DFT results

At the optB88-vdW level, a neutral C vacancy in Si4Ge3C (P-43m) (32-atom cell, from the pure elements) (remark: doubtful: it includes the strain energy of another functional's geometry) shows a formation energy of -0.18 eV.
According to PET-OMat-S (machine-learned potential), the (110) surface plane of ruthenium zinc boride RuZnB4 (Pmm2) (7.3 Å film) has a surface energy of 0.62 J/m2.
At the vdW-DF-cx level, the (111) surface plane of LiGa3 intermetallic (Pm-3m) (4.6 Å film) (remark: doubtful) shows a density of states within about 0.2 eV of the Fermi level of 0.379 states/eV per atom.
According to HSE06+D3(BJ), the (10-10) surface plane of α-quartz SiO2 (5.7 Å film) has an electron affinity of 4.72 eV. As measured, SiO2 (amorphous) has an electron affinity of 0.9 eV (298 K).
According to r2SCAN+SOC, As replacing Si (next to 4 Ge, 1 Mo, 1 Si and 4 W) in W2MoGe2Si4 (Imm2) (1 in 12) has a density of states within about 0.4 eV of the Fermi level of 0.166 states/eV per atom.
At the r2SCAN meta-GGA level, a neutral Sn vacancy in SnGe2N4 (P21/m) (28-atom cell) shows a mean outward shift of the defect site's first shell of neighbours of 0.016 Å and a largest shift of a host atom of 0.416 Å.
According to DFT-LDA, HfZrGe2O8 (I-4) has a hole mass (harmonic mean over directions) of 2.901 m_e.
At the MACE-MPA-0 (machine-learned potential) level, the (0001) surface plane of scandium indium oxide ScInO3 (R-3) (4.7 Å film) shows a surface energy of 1.34 J/m2.